First-principles data

1. monoclinic KNbO3 in Pm, As dopant on a Nb site (As_Nb), substitution level 1/6: r2SCAN meta-GGA substitution energy 7.02 eV
2. ZrNi3Zn2 in P-3m1, (10-10) surface, 10.8 Å film: r2SCAN meta-GGA mean distance to the nearest neighbour 2.454 Å, distance between the film's outermost nuclei 9.992 Å, shortest distance between two atoms 2.390 Å
3. (100)-oriented orthorhombic KHg2AlS4 surface in I222, 12.8 Å thick: HSE06 hybrid DFT calculated smallest direct gap 3.161 eV
4. (001)-oriented scheelite-type LiBiF4 surface, 5.6 Å thick: r2SCAN meta-GGA calculated band gap 4.98 eV
5. rhombohedral Ba2PtSi in R3m: optB86b-vdW density of states within about 0.4 eV of the Fermi level 0.772 states/eV per atom
6. orthorhombic Cu3Ag2Cd in Cmmm: MACE-MPA-0 (machine-learned potential) (remark: doubtful: it relaxed to a cell whose proportions differ from the given one's by over 8%) highest zone-centre vibration of the computed cell 180.3 cm⁻¹
7. cubic CaAu7 in Fm-3m: MS-B86bl density of states within about 0.4 eV of the Fermi level 0.335 states/eV per atom
8. monoclinic CaAl2O4 in P21/m, Bi dopant on a Ca site (Bi_Ca), substitution level 1/4: GW (G0W0@r2SCAN) calculated gap between filled and empty levels 2.756 eV
9. tetragonal HfVAl2 in P4/mmm: LAK density of states within about 0.4 eV of the Fermi level 0.613 states/eV per atom
10. CaGeO3 perovskite in Pnma, Sn substituting for Ge, 1 in 8: GGA-PBEsol substitution energy 0.37 eV
11. tetragonal CrPd14Te in P4/mmm, neutral Pd vacancy defect (Vac_Pd) (site 3 of 5), 32-atom host supercell: HISS (remark: doubtful) net spin moment of the cell 2.967 μB
12. monoclinic ordered SnS1.2Se0.8 in C2/m, freestanding sheet, 2 layers thick: r2SCAN+D3(BJ)-ATM ionization energy 6.49 eV